Q: What does RPBE//r²SCAN+rVV10 give for the etch step (*O)3SiF + HCl(g) → (*O)2SiClF + *OH (HCl breaking the Si-O back bond) on a-SiO2 with 4.1 F atoms/nm² (at the Si that starts bonded to F at 1.56, O at 1.61, O at 1.62 and O at 1.64 Å, whose 1.64 Å bond breaks, 1.45 nm² cell) (remark: not checked against measurements; one patch of a glass that a learned potential made; one site of one small amorphous model; the surface is metastable, as it has a lower form)?
A: The reactant adsorption energy (negative if bound) is 0.10 eV, the E(product) − E(separated reactants) is -0.70 eV and the reaction energy at the most favourable site found (product relative to separated reactants) is -0.70 eV.

Q: What does r²SCAN ΔSCF give for an O atom (of a hydroxyl; neighbours Ga at 2.08 Å (which has 6 O), In at 2.11 Å (5 O), In at 2.46 Å (5 O); H at 0.969 Å; 0.97 Å from the defect) at interstitial H (charge -1; as a hydroxyl; nearest metals In at 2.4 Å, Ga at 2.5 Å, Ga at 2.7 Å, In at 2.8 Å and In at 2.8 Å) in amorphous multicomponent oxide with In, Ga and Zn cations in a mole ratio of 1:4:1 (remark: a learned potential made the glass; metals trap two of the electrons, and in HSE06 such forms are almost never as stable as charge +1; includes a lasting rearrangement of the glass; without the cell's charged background, about 0.2 eV higher per unit of positive charge)?
A: The O 1s core-level binding energy shift relative to the O average in the defect-free film is 0.90 eV.

Task: estimate the HSE06 ΔSCF on r²SCAN geometries result for an O atom (neighbours Ga at 1.81 Å (which has 4 O), Ga at 1.91 Å (6 O), Ga at 1.95 Å (5 O)) in amorphous Ga2O3 (defect-free, quenched sample 5) (remark: not checked against measurements; a learned potential made the glass).
Answer: O 1s core-level binding energy shift relative to the O average in the defect-free film -0.15 eV

Q: What does RPBE//rev-vdW-DF2 give for the reaction CH2CHCCH* → CHCHCCH* + H* on Ir(100)?
A: The ETS − EIS, with the adsorbed reactant as initial state is 0.38 eV and the ETS relative to the gas-phase reactant is -2.82 eV.

Q: What does PBE0-D3(BJ) on r²SCAN+rVV10 geometries give for the reaction Hf-O + CH3OH → Hf-OCH3 + H-O of one molecule with one Hf-O bond in a-HfSiO4 (at one 2.02 Å bond picked as typical, with the attacked Hf bonded to 6 O, and the leaving O to 3 Hf at angles of 113° and 147° to the bond) (remark: barely checked against measurements; a learned potential made the glass; other bonds change too; probably about 0.2 eV too low, to judge by coupled cluster on molecules; the search is unsure in glasses with a metal; the attacked bond doesn't fully break)?
A: The ΔE‡ (relative to the separated gas molecule and glass) is 0.97 eV.

Task: estimate the collision-limit rate theory on PBE0-D3(BJ)//ωB97X-D3(BJ) result for the gas-phase formation of Sc(CH3)Br2 and In(CH3)2Br from ScBr3 and In(CH3)3 via ligand exchange (remark: not checked against measurements; no saddle was found, and the real rate may be far lower; the pair may be trapped as a complex).
Answer: log10 of an upper bound on the high-pressure-limit rate coefficient in cm³ molecule⁻¹ s⁻¹ at 100 °C -14.0, log10 of an upper bound on the high-pressure-limit rate coefficient in cm³ molecule⁻¹ s⁻¹ at 200 °C -12.8, log10 of an upper bound on the high-pressure-limit rate coefficient in cm³ molecule⁻¹ s⁻¹ at 300 °C -12.1 and log10 of an upper bound on the high-pressure-limit rate coefficient in cm³ molecule⁻¹ s⁻¹ at 400 °C -11.5

Task: estimate the RPBE//r²SCAN+rVV10 result for the reaction Zr(SCH3)3* + F* + CH3SH(g) → Zr(SCH3)4* + HF(g) at a top Zr atom (originally bonded to 6 F; already out on the surface, 6.4 Å from its lattice site) on fluorinated monoclinic ZrO2(-111), with 18.0 F per nm² (in a rebuilt form of the surface, 1.33 nm² cell) (remark: not checked against measurements; a state may be metastable; includes a rearrangement of the surface; the surface has many rebuilt forms, and lower ones may exist; the surface is metastable, as it has a lower form).
Answer: ligand-uptake reaction energy 1.06 eV

Q: What does HSE06 hybrid DFT give for interstitial H near the interface of amorphous HfO2 on amorphous Al2O3 (5.8 Å into the amorphous HfO2 from interface 1, bonded to 1 O at charge +1, bonded to 3 Hf at charge -1) (remark: one site in one model; shallow levels aren't counted; its depth differs with its charge)?
A: The thermodynamically stable charge state with EF at the valence band maximum of amorphous HfO2 is 1 e and the stable defect charge for the Fermi level at the bottom of the conduction band of amorphous HfO2 is -1 e.

Task: estimate the rev-vdW-DF2 result for atomic H adsorbed on Al-terminated γ-TiAl(110) precovered with 8.8 Cl per nm² (1.37 nm² cell) (remark: the surface itself rearranges; the layer rearranges into a lower form than its reference; an adsorbed state may be short-lived; the layer has a lower arrangement that the search missed; the search may have missed a lower arrangement of the layer; may include a further rebuilding of the surface; the layer is metastable).
Answer: closest H(ads)–Ti(surf) contact 1.90 Å and closest H(ads)–Al(surf) contact 1.91 Å

Q: What does r2SCAN meta-GGA give for an O atom (bonded to 4 In at 2.17 to 2.22 Å) in In-Zn-O in the amorphous phase (In:Zn at. ratio 5:1) (defect-free, quenched sample 6) (remark: such values missed their lab check; a learned potential made the glass)?
A: The C_Q (e²qQ/h) of ¹⁷O is -1.51 MHz and the asymmetry parameter of the nuclear quadrupole interaction is 0.23.

Q: What does RPBE on r²SCAN geometries give for one impact of a neutral 25 eV H atom on Si(100)-(2×1) with H-saturated dimers (1 H on each dimer Si) (incident along the normal, aimed at a point 0.1 Å from the highest Si atom, on a line that passes 0.58 Å from H 1.4 Å above the top and 0.10 Å from Si at the top, slab at 0 K, at the moment of the greatest force on the projectile) (remark: not checked against measurements; the pseudopotentials make the closest collision's repulsion too low; one trajectory, not a mean)?
A: The potential energy with respect to the substrate at rest and the projectile at infinite separation is 20.83 eV.

Task: estimate the transition-state theory on RPBE//r²SCAN+rVV10 result for the etch step (*Ge)(*GeH)2GeI + HI(g) → (*GeH)2GeI2 + *GeH (HI breaking the Ge-Ge back bond) on Ge(110), with one H on each top Ge atom (1.36 nm² cell) (remark: r2SCAN+rVV10 missed its lab check on barriers; other bonds change too).
Answer: base-10 logarithm of the reaction rate in s⁻¹ per unoccupied site, starting from the gaseous reactant at 1 Torr and 25 °C -31.1, base-10 logarithm of the reaction rate in s⁻¹ per unoccupied site, starting from the gaseous reactant at 1 Torr and 250 °C -16.3 and base-10 logarithm of the reaction rate in s⁻¹ per unoccupied site, starting from the gaseous reactant at 1 Torr and 600 °C -8.3

Q: What does r²SCAN+rVV10 give for layered hexagonal phase of GaN with an indium cation fraction of 16.7%, constrained to stay flat (clamped to the wurtzite phase's (0001) plane at +1% biaxial strain, one quasi-random Ga40In8N48 cell) (remark: not checked against measurements)?
A: The lattice constant a is 3.269 Å and the c-axis lattice constant is 5.057 Å.

Q: What does ωB97M-V//r²SCAN+rVV10 give for the reaction NH3(g) + CH3* → NH2* + CH4(g) (exchange with a surface group; the molecule's H atom bonds to the surface group's C atom, and the rest of the molecule stays on the surface) at a surface In atom on otherwise clean InN(11-20) (a neighbouring N bears H, 1.40 nm² cell) (remark: not checked against measurements)?
A: The ΔE‡ (from the adsorbed state) is 1.93 eV, the transition state energy with respect to the isolated reactants is 0.32 eV and the reverse reaction barrier relative to the adsorbed product state is 0.52 eV.

Task: estimate the r²SCAN-D4/SMD//B3LYP-D4 result for the oxidation of the Si-Si bond in the SiH3-SiH3 cluster (a model for silicon) by the HO2⁻ anion in aqueous medium (1 further explicit water, etchant at 1 mol/L, multistep oxidation) (remark: this method missed its lab check; with so few waters the barrier may be far off).
Answer: Gibbs energy of activation at 25 °C taken as the largest increase from the reactants or any preceding minimum 24.8 kJ mol⁻¹ and log10 of the Eyring rate constant per bond (s⁻¹) at 25 °C and 1 M etchant 8.4

Q: What does LAK on r²SCAN geometries give for an O atom (bonded to 4 Zn; 3.74 Å from the defect) at interstitial H (charge -1; as a hydroxyl; nearest metals Zn at 2.5 Å, Zn at 2.5 Å, Zn at 2.6 Å, Zn at 2.6 Å and Zn at 2.9 Å) in Ga-Zn-O in the amorphous phase (Ga:Zn at. ratio 1:5) (remark: such values missed their lab check; a learned potential made the glass; it may ionize in a larger cell; metals trap two of the electrons, and in HSE06 such forms are almost never as stable as charge +1; includes a lasting rearrangement of the glass)?
A: The C_Q (e²qQ/h) of ¹⁷O is -1.97 MHz.

Q: What does PBEsol + harmonic transition-state theory on rescaled r²SCAN geometries and vibrations give for O migration by the interstitial mechanism in Ti2CN [I41/amd] (at rest O takes a site of N and pushes that atom out, in the fastest direction, along [001], under 1 bar of O2, as if the solution stayed dilute and no compound formed) (remark: not checked against measurements; the lowest interstitial has a host atom off its site, which may take a high barrier to reach; in the undisturbed crystal it would dissolve less, bind to vacancies much more strongly and perhaps move faster; reaching this path from the most stable site may cost more)?
A: The log10 P (permeability in atoms/m/s, T = 100 °C) is -16.4, the log10 P (permeability in atoms/m/s, T = 400 °C) is -1.4 and the log10 P (permeability in atoms/m/s, T = 800 °C) is 5.6.

Task: estimate the r²SCAN+rVV10 on r²SCAN geometries result for Ti interstitial in a-HfSiO4 (Fermi level at mid-gap) (remark: not checked against measurements; a learned potential made the glass).
Answer: energetically favoured charge state 3 e

Q: What does r2SCAN meta-GGA give for an In atom (bonded to 5 O and 1 H; to 5 O without the defect; 1.98 Å from the defect) at an O vacancy holding one H (charge -1; as H on metal; the missing O was bonded to 1 In, 1 Ga and 1 Zn; nearest metals Ga at 1.5 Å, In at 1.8 Å, Zn at 2.1 Å, In at 3.6 Å and In at 3.6 Å) in amorphous multicomponent oxide with In, Ga and Zn cations in a mole ratio of 2:1:1 (remark: such values missed their lab check, which had only other elements; a learned potential made the glass; it may ionize in a larger cell; metals trap two of the electrons, and in HSE06 such forms are almost never as stable as charge +1)?
A: The C_Q(¹¹⁵In) is 212 MHz and the asymmetry parameter of the nuclear quadrupole interaction is 0.47.

Q: What does rev-vdW-DF2//r²SCAN+rVV10 give for the ligand transfer F* + BCl3 → Cl* + BFCl2, which hands Cl to a top Hf atom (originally bonded to 6 F; already with 1 Cl in place of as many F) on (100) surface of HfF4 (1.52 nm² cell) (remark: r2SCAN+rVV10 missed its lab check on barriers; no saddle was found)?
A: The barrier height measured from the adsorbed state is 0.37 eV.

Task: estimate the TASK result for La on Si's site near the interface of SiO2 on Si(001) (model 3) (2.0 Å into the amorphous SiO2 from interface 2, at a site bonded to 4 O) (remark: one site in one model; shallow levels aren't counted).
Answer: stable defect charge state q from VBM to CBM of Si -1 e

Task: estimate the HSE06 on r²SCAN geometries result for an O atom (bonded to 1 In and 3 Zn at 1.95 to 2.15 Å) in amorphous In-Ga-Zn oxide (In:Ga:Zn = 2:1:3) (defect-free, quenched sample 5) (remark: such values missed their lab check; a learned potential made the glass; the sign means little, as η is near 1).
Answer: C_Q (e²qQ/h) of ¹⁷O -3.05 MHz

Task: estimate the r²SCAN+rVV10 result for the etch step (*Si)GeF3 + HF(g) + H2O(g) → *SiH + GeF4(g) + H2O(g) (HF breaking the last Ge-Si back bond, with H2O as the proton's relay; once the site has reacted with 2 HF) on hydrogen-passivated Si0.5Ge0.5(100)-2×1 surface with a single H bonded to every dimer atom (at the Ge that starts bonded to F at 1.73, F at 1.75, F at 1.75 and Si at 2.39 Å, whose 2.39 Å bond breaks, 1.22 nm² cell) (remark: not checked against measurements; one random arrangement of the alloy).
Answer: co-adsorption energy of the two reactant molecules (negative if bound) -1.06 eV

Task: estimate the PBE0-D3(BJ)/SMD//B3LYP-D4 result for Si–O bond cleavage in Si(OSiH3)F2-OSiH3 (a cluster model of SiO2) by H3PO4 in aqueous solution (1 further explicit water, etchant at 1 mol/L, associative path) (remark: this method missed its lab check).
Answer: G_rel of the reactant complex (RC) at 25 °C, with the infinitely separated reactants set to zero 29.5 kJ mol⁻¹, relative Gibbs energy of TS1 (Si-O formation, 25 °C, separated reactants taken as zero) 40.6 kJ mol⁻¹, Gibbs free energy change for forming the intermediate adduct from the separated reactants at 25 °C 33.2 kJ mol⁻¹, ΔG(TS2, Si–O cleavage + H transfer) vs. separated reactants at 25 °C 50.3 kJ mol⁻¹ and Gibbs free energy of the product complex relative to the separated reactants at 25 °C 32.9 kJ mol⁻¹